Simulation summary

hexafluoroacetylacetone (enol) adsorbed on bare α-MoO3(010), coverage 0.77 per nm², intact | HSE06-D3//r²SCAN+rVV10 (remark: not checked against measurements) | adsorption energy E$_{ads}$ (negative = exothermic): -0.37 eV
CF4 adsorbed on fluorinated monoclinic HfO2(-111), with 18.3 F per nm², coverage 0.76 per nm², intact | HSE06-D3//r²SCAN+rVV10 (remark: not checked against measurements; the surface is metastable, as it has a lower form) | adsorption energy E$_{ads}$ (negative = exothermic): -0.20 eV
Ti(CH$_{3}$)Cl$_{3}$ adsorbed on the Al-terminated (110) surface of γ-TiAl | RPBE//rev-vdW-DF2 (remark: the same calculation in rev-vdW-DF2 missed its lab check) | E$_{ads}$ (negative if bound): -1.13 eV | E$_{f}$ (vs. Ti(s), CH$_{4}$(g), HCl(g), H$_{2}$(g)): -3.95 eV
Pt(MeCp)Me3 adsorbed on bare NiAl(110), adsorbed as the whole molecule, 1.08 per square nanometre | vdW-DF2 (remark: the same calculation in r2SCAN+rVV10 missed its lab check) | adsorption energy E$_{ads}$ (negative = exothermic): -0.52 eV
EtOH adsorbed on fluorinated rutile TiO2(110), with 5.2 terminal F and 5.2 bridging F per nm², adsorbed as the whole molecule, 0.87 per square nanometre | RPBE-D3//r²SCAN+rVV10 (remark: not checked against measurements; depends on the slab's thickness; the surface is metastable, as it has a lower form) | adsorption energy E$_{ads}$ (negative = exothermic): -0.34 eV
SiO* on Al/Sc-terminated Al$_{3}$Sc(111) | RPBE//rev-vdW-DF2 (remark: the same calculation in rev-vdW-DF2 missed its lab check) | E$_{ads}$ (negative if bound): -2.00 eV | formation energy (gas-phase references: H$_{2}$O, SiH$_{4}$, H$_{2}$): -0.64 eV
phenol adsorbed on Si0.5Ge0.5(100)-(2×1), with one H on each dimer atom, coverage 0.82 per nm², intact | HSE06-D3//r²SCAN+rVV10 (remark: not checked against measurements; one random arrangement of the alloy) | adsorption energy E$_{ads}$ (negative = exothermic): -0.47 eV
acetylacetone (enol) adsorbed on α-cristobalite SiO2(101) with 4.9 Si-CH3 per nm², adsorbed as the whole molecule, 0.61 per square nanometre | CCSD(T)-corrected RPA+rSE//r²SCAN+rVV10 (remark: not checked against measurements; at best metastable, as a reacted form is lower in r2SCAN+rVV10) | adsorption energy E$_{ads}$ (negative = exothermic): -0.39 eV
Ru(CO)$_{4}$ adsorbed on Ru(0001) with an H precoverage of 9.8 nm⁻², 1.02 nm² surface supercell | rev-vdW-DF2 (remark: this method missed its lab check on clean surfaces; it may split as it lands) | E$_{ads}$ (negative if bound): -3.44 eV
acetic acid adsorbed on hydroxylated bixbyite In2O3(111), with 3.4 bridging OH per nm², coverage 0.56 per nm², intact | r²SCAN+rVV10 (remark: not checked against measurements; at best metastable, as a reacted form is lower in r2SCAN+rVV10) | adsorption energy E$_{ads}$ (negative = exothermic): -1.11 eV
In(NMe2)3 adsorbed on bare β-Ga2O3(010), coverage 0.73 per nm², intact | r²SCAN+rVV10 (remark: not checked against measurements; counts from the monomer, though the vapour can be largely dimers; the surface is metastable, as it has a lower form) | adsorption energy E$_{ads}$ (negative = exothermic): -6.06 eV
adsorption structure of BCl$_{3}$ on bare, non-hydroxylated β-Si$_{3}$N$_{4}$(0001), adsorbed as the whole molecule, 0.67 per square nanometre | rev-vdW-DF2//r²SCAN+rVV10 (remark: not checked against measurements; the surface is metastable, as it has a lower form; at best metastable, as a reacted form is lower in r2SCAN+rVV10) | adsorption energy E$_{ads}$ (negative = exothermic): -1.62 eV
H2 adsorbed on Ge(100)-(2×1), with one Cl on each dimer atom, coverage 0.78 per nm², intact | HSE06-D3//r²SCAN+rVV10 (remark: not checked against measurements) | adsorption energy E$_{ads}$ (negative = exothermic): -0.06 eV
tricarbonyl(1,3-cyclohexadiene)ruthenium adsorbed on bare monoclinic WO3(001), adsorbed as the whole molecule, 0.92 per square nanometre | ωB97M-V//r²SCAN+rVV10 (remark: not checked against measurements) | adsorption energy E$_{ads}$ (negative = exothermic): -0.96 eV
TiCp2Me2 adsorbed on bare Cu(111), coverage 1.14 per nm², intact | rev-vdW-DF2 (remark: the same calculation in r2SCAN+rVV10 missed its lab check) | adsorption energy E$_{ads}$ (negative = exothermic): -0.75 eV
EtOH adsorbed on bare bixbyite Y2O3(111), adsorbed as the whole molecule, 0.52 per square nanometre | rev-vdW-DF2//r²SCAN+rVV10 (remark: at best metastable, as a reacted form is lower in r2SCAN+rVV10) | adsorption energy E$_{ads}$ (negative = exothermic): -1.20 eV
Hf(NEtMe)4 adsorbed on bare monoclinic ZrO2(-111), adsorbed as the whole molecule, 0.75 per square nanometre | r²SCAN+rVV10 (remark: not checked against measurements) | adsorption energy E$_{ads}$ (negative = exothermic): -3.62 eV
adsorbed ZrCl$_{4}$ on a fluorinated α-Al$_{2}$O$_{3}$ (0001) surface carrying 15.3 bridging F atoms per nm², adsorbed as the whole molecule, 0.73 per square nanometre | ωB97M-V//r²SCAN+rVV10 (remark: not checked against measurements) | adsorption energy E$_{ads}$ (negative = exothermic): -0.39 eV
NH$_{3}$ on the AlN(0001) surface with 3/4 ML OH and 1/4 ML H$_{2}$O on the top Al atoms, adsorbed as the whole molecule, 1.00 per square nanometre | ωB97M-V//r²SCAN+rVV10 (remark: not checked against measurements; the slab has an unscreened polarization field; the surface is metastable, as it has a lower form; at best metastable, as a reacted form is lower in r2SCAN+rVV10) | adsorption energy E$_{ads}$ (negative = exothermic): -0.40 eV
CH(CH$_{2}$CH$_{3}$)CH$_{2}$CH$_{2}$CH$_{2}$CH$_{2}$CH$_{2}$ ring adsorbed on Mo(111) | RPBE//rev-vdW-DF2 (remark: the same calculation in rev-vdW-DF2 missed its lab check) | E$_{ads}$ (negative if bound): 0.35 eV | ΔE$_{f}$ [CH$_{4}$(g)/H$_{2}$(g) reference]: 6.65 eV
HN(CH$_{3}$)$_{2}$ adsorbed on the Si-terminated NbSi$_{2}$(10$\bar{1}$2) surface | r²SCAN+rVV10//rev-vdW-DF2 (remark: the same calculation in rev-vdW-DF2 missed its lab check) | E$_{ads}$ (negative if bound): -1.27 eV | formation energy (gas-phase references: CH$_{4}$, NH$_{3}$, H$_{2}$): 0.85 eV
H$_{2}$O adsorbed on the Al-terminated Al$_{3}$Ti(110) surface | r²SCAN+rVV10//rev-vdW-DF2 (remark: the same calculation in rev-vdW-DF2 missed its lab check) | E$_{ads}$ (negative if bound): -0.59 eV
adsorbed BCl$_{3}$ on 4H-SiC(0001):H with every surface Si site bearing one H, adsorbed as the whole molecule, 1.02 per square nanometre | rev-vdW-DF2//r²SCAN+rVV10 (remark: not checked against measurements) | adsorption energy E$_{ads}$ (negative = exothermic): -0.26 eV
AlCl3 adsorbed on the clean Rh(111) surface, molecularly adsorbed at 1.01 per nm² | rev-vdW-DF2 (remark: the same calculation in r2SCAN+rVV10 missed its lab check; counts from the monomer, though the vapour can be largely dimers; at best metastable, as a reacted form is lower in r2SCAN+rVV10) | adsorption energy E$_{ads}$ (negative = exothermic): -2.15 eV
cyclic fragment cyclo[C(CH$_{2}$CH$_{3}$)(SiI$_{3}$)CHCHCHCH] on Ni-terminated δ-Ni$_{2}$Si(100), indexed with b < a < c | RPBE//rev-vdW-DF2 (remark: the same calculation in rev-vdW-DF2 missed its lab check) | E$_{ads}$ (negative if bound): -0.37 eV | E$_{f}$ (vs. CH$_{4}$(g), SiH$_{4}$(g), HI(g), H$_{2}$(g)): 6.19 eV
CH$_{3}$CH(CH$_{3}$)OH on Ir(111) | r²SCAN+rVV10//rev-vdW-DF2 (remark: the same calculation in rev-vdW-DF2 missed its lab check) | E$_{ads}$ (negative if bound): -1.09 eV | formation energy (gas-phase references: CH$_{4}$, H$_{2}$O, H$_{2}$): 1.29 eV
BCl$_{3}$ on a Si(100)-(2×1) slab whose dimer atoms each carry one Cl, adsorbed as the whole molecule, 0.85 per square nanometre | rev-vdW-DF2//r²SCAN+rVV10 (remark: not checked against measurements) | adsorption energy E$_{ads}$ (negative = exothermic): -0.23 eV
BuNH2 adsorbed on bare θ-TaN(0001), ending in Ta, adsorbed as the whole molecule, 1.12 per square nanometre | rev-vdW-DF2 (remark: the same calculation in r2SCAN+rVV10 missed its lab check; the surface is metastable, as it has a lower form) | adsorption energy E$_{ads}$ (negative = exothermic): -1.57 eV
BCl$_{3}$ on unpassivated TiN(100), adsorbed as the whole molecule, 0.86 per square nanometre | r²SCAN+rVV10 (remark: this method missed its lab check) | adsorption energy E$_{ads}$ (negative = exothermic): -2.43 eV
CoCp2 adsorbed on bare amorphous InGaZnO4, adsorbed as the whole molecule, 0.86 per square nanometre | r²SCAN+rVV10 (remark: not checked against measurements; the gap nearly closes, so it's sensitive to the cell and method; one small patch, and a learned potential made the glass) | adsorption energy E$_{ads}$ (negative = exothermic): -1.66 eV
TiCl$_{4}$ adsorbate on a fluorinated wz-ZnO(0001) slab with 5.6 bridging F per nm², adsorbed as the whole molecule, 0.92 per square nanometre | RPBE-D3//r²SCAN+rVV10 (remark: not checked against measurements; partly dissociated, with a bond stretched by over 18%; the slab has an unscreened polarization field; a bond of the surface opens) | adsorption energy E$_{ads}$ (negative = exothermic): -1.65 eV
trisilylamine adsorbed on a free monolayer of MoS2, with one top S in 16 missing, coverage 0.72 per nm², intact | r²SCAN+rVV10 (remark: not checked against measurements) | adsorption energy E$_{ads}$ (negative = exothermic): -0.50 eV